First-principles data

crystal & case & theory & remark & C_Q (e²qQ/h) of ⁷¹Ga [MHz] \\
\hline
low-density a-InGaZnO$_4$ (ρ = 5.53 g/cm³) & Ga atom (bonded to 4 O at 1.80 to 1.93 Å), defect-free, melt-quenched sample 7 & r2SCAN with semicore states & such values missed their lab check; a learned potential made the glass & 18.2 \\